First-principles data

HSEsol gives VGeAs [I4mm, tetragonal] a calculated electronic band gap of 0.00 eV.

DFT-PBEsol predicts that Mg4SeTe3 [R3m, rhombohedral] (-1.6% biaxial strain in the (0001) plane) has a calculated electronic band gap of 1.84 eV.

HISS predicts that CuC2N2Se2 [P-1] (on the lattice of CuC2N2S2) has a calculated electronic band gap of 1.65 eV.

hybrid DFT (HSE06) gives HfSn2O6 [P-31m, trigonal] a calculated electronic band gap of 4.86 eV.